Calculated properties

formula; space group; system; theory; remark; rigid ΔW_sep per Pt atom (doped minus pure crystal) [eV]; σ_max of the rigid traction–separation curve (estimated at the r²SCAN peak position) [GPa]; relative change in cohesive strength vs. the pure crystal (estimated at the r2SCAN peak-stress separation) [%]
Cu; Fm-3m; brittle cleavage along a (111) sheet of Pt solutes occupying Cu lattice sites, 4.52 Pt atoms/nm² (1 per 4 primitive surface cells), charge-neutral supercell, cleaved between atomic layers 2.06 Å apart; PBEsol on rescaled r²SCAN geometries; not checked against measurements; -0.06; 24.3; 2.7